rev-vdW-DF2//r2SCAN+rVV10 gives the reaction O(surface) + 2 HCl(g) → 2 Cl(surface) + H2O(g) on surface obtained from clean α-Al<sub>2</sub>O<sub>3</sub>(0001) by exchanging 5.1 O/nm² for 2 Cl apiece (1.37 nm² cell) (remark: not checked against measurements; a rebuilt layer, which a real surface needn't reach) an average ΔE of reaction over the coverage range from 2.9 per nm² to the present coverage of 0.19 eV.